When Ge on Ga's site with added H near the interface of amorphous HfO2 on amorphous InGaZnO4 (2.9 Å into the amorphous InGaZnO4 from interface 1) is calculated with r2SCAN (remark: one site in one model; this method missed its lab check), the O–H separation at charge state +2 is 0.991 Å, the O-H stretch harmonic vibrational frequency in the +2 charge state is 3231 1/cm, the anharmonic ν(O-H), q = +2 is 2914 1/cm, the harmonic vibrational frequency of the O-D stretch, charge +2 is 2352 1/cm and the O-D local vibrational mode (LVM) frequency with anharmonic correction, charge state +2 is 2186 1/cm.